Simulation summary

When SnSe (Pnma) is measured, the formation enthalpy is -88.7 kJ/mol (298.15 K). MS2 predicts that alpha-tin selenide [Pnma] has a formation enthalpy of -0.41 eV atom⁻¹. r2SCAN+rVV10 predicts that Cs₂N₂F [C2/m] has a formation enthalpy of -1.32 eV atom⁻¹. r2SCAN+U predicts that strontium chromite [I4/mcm] has a formation enthalpy of -2.63 eV atom⁻¹. r2SCAN predicts that Y₄Pd₂O [I4/mmm] has a formation enthalpy of -1.36 eV atom⁻¹. r2SCAN gives CsNaBiF₆ [P3̄1c] a formation enthalpy of -2.60 eV atom⁻¹. r2SCAN+U+rVV10 gives LiMoCl₆ [P1] a formation enthalpy of -1.19 eV atom⁻¹. r2SCAN gives Sr₅Ge₂As [I4/mcm] a formation enthalpy of -0.85 eV atom⁻¹. r2SCANh gives η-Ti₄Ni₂O a formation enthalpy of -1.16 eV atom⁻¹.